Calculated properties

At the LAK on r²SCAN geometries level, an O atom (bonded to 2 In and 1 Ga; 3.72 Å from the defect) at an O vacancy holding one H (charge +1; as H on metal; the missing O was bonded to 2 In, 1 Ga and 1 Zn; nearest metals In at 2.0 Å, Zn at 2.1 Å, Ga at 2.2 Å, In at 2.8 Å and Zn at 3.2 Å) in a-InGaZnO4 (remark: such values missed their lab check; a learned potential made the glass) shows a quadrupole coupling C_Q of ¹⁷O of 4.96 MHz.
At the LAK on r²SCAN geometries level, an O atom (bonded to 2 Ga and 1 Zn at 1.83 to 1.98 Å) (the higher in coupling of 2 such) in amorphous Ga-Zn-O with Ga:Zn = 2:1 (quenched sample no. 2, free of defects) (remark: such values missed their lab check; a learned potential made the glass) shows a quadrupole coupling C_Q of ¹⁷O of 5.09 MHz.
At the HSE06 on r²SCAN geometries level, an O atom (bonded to 3 In and 1 Zn; 3.53 Å from the defect) at an O vacancy holding one H (charge +1; as H on metal; the missing O was bonded to 3 In and 1 Ga; nearest metals Ga at 2.0 Å, In at 2.3 Å, In at 2.4 Å, In at 2.5 Å and In at 2.9 Å) in a-In–Ga–Zn–O with cation ratio In:Ga:Zn = 3:1:1 (remark: such values missed their lab check; a learned potential made the glass) shows a quadrupole coupling C_Q of ¹⁷O of 2.42 MHz.
At the HSE06 on r²SCAN geometries level, an O atom (bonded to 4 In at 2.13 to 2.35 Å) (the lower in coupling of 2 such) in a-In2O3 (quenched sample no. 1, free of defects) (remark: such values missed their lab check; a learned potential made the glass) shows a quadrupole coupling C_Q of ¹⁷O of -2.20 MHz.